Calculated properties

r2SCAN predicts that tetragonal V3Ni4 intermetallic (No. 139) has a bulk modulus B0 of 225 GPa.
r2SCAN gives the (11-21) facet of trigonal Bi6Al5IrTe6O36 (No. 150) (remark: may be polar) a surface energy σ of 1.08 J/m2.
HSE06 predicts that tetragonal aluminum tantalum oxide AlTaO4 (No. 113) has a net magnetization of 0.00 μB per atom.
r2SCAN predicts that the (210) surface of MgIr2Be2 (P4/mbm) has a surface energy σ of 1.89 J/m2.